First-principles data

a mean-field microkinetic model on RPBE//rev-vdW-DF2 (worse than guessing on published processes) gives the CpMo(CO)2(allyl)/N2O thermal ALD process for Mo on Mo(110) (doses: 10 Pa for 2 s then 100 Pa for 10 s, with 5 s purges) (remark: this model missed its lab check; the precursor already loosens a ligand as it lands; the model has no sink for the precursor's carbon, so any that stays limits growth; saturation is unsure, as dense layers rebuild the surface; self-limited growth, with solid Mo4O11 favoured) a net Mo growth per cycle at 300 °C of 1.1 atoms/nm².